Computed values

Formula  Symmetry  Theory  Average volume per atom [Å3/atom]
orthorhombic CaY14HfON15  Imm2, #44  r2SCAN+rVV10  14.3
KMn7Pt24  Pm-3m  r2SCAN  15.2
hexagonal HgTiTe2  P6_3/mmc, #194  r2SCAN  33.2
trigonal ZrTi2C3  P-3m1, #164  r2SCAN  11.1